Simulation summary

bismuthinite (Bi2S3) (Pnma, No. 62) was studied in r²SCAN+rVV10, where its computed least direct gap equals 1.65 eV. When Bi2S3 (Pnma) is measured, the smallest direct gap is 1.7 eV (electrodeposited film).
The (001) surface of Sc2HfN (Immm) was studied in r²SCAN+rVV10, where its work function equals 3.4 eV.
Within r2SCAN, the Sr2Sb2O5 (100) surface (P21/m, No. 11) is found to have an ionization potential of 5.2 eV.
Within derived from HSE06, and from the study of doping limits (r²SCAN+rVV10, against HSE06's band edges), ordered Mg0.6Hg0.4Se (I-4m2, No. 119) is found to have a span between the two doping limits of 1.52 eV.
Within r2SCAN, TiLiKO3 (Cmcm, No. 63) is found to have a volume of 13 Å³ per atom.
Within r2SCAN, TaTiN2 (P4/mmm, No. 123) (face: (1 0 3)) is found to have a mean surface energy of the equilibrium shape of 1.39 J/m², a share of the equilibrium shape on its main form of face of 69 %, a flatness of the equilibrium shape of 1, an elongation of the equilibrium shape of 1.1, a sphericity of the equilibrium shape of 0.81 and a formation energy of a 5 nm particle of -1.367 eV per atom.
The (100) surface of LuOI (P4/nmm) (atoms: as cut) was studied in band alignment in G0W0 (on r²SCAN's bands), where its ionisation energy by G0W0 equals 6.29 eV and its electron affinity by G0W0 equals 1.17 eV.
SnIn2Te (I-42d, No. 122) was studied in vdW-DF3-opt2, where its formation energy equals -0.1 eV per atom.
Within r2SCAN, the Al3Au2CuEr3 (11-20) surface (P-62m, No. 189) is found to have a surface energy of 1.4 J/m².
HgGa2Se2 (R-3m) was studied in optB86b-vdW, where its formation energy equals -0.4 eV per atom.
Within r2SCAN, rock-salt YTe (Fm-3m) is found to have a density of 6.14 g/cm³, an energy above competing phases of 36 meV/atom, a cohesive energy of 4.71 eV/atom and a states at Fermi level of 0.57 per eV per atom.
SnZrO4 (Cmmm, No. 65) was studied in r²SCAN0, where its formation energy equals -2.8 eV per atom.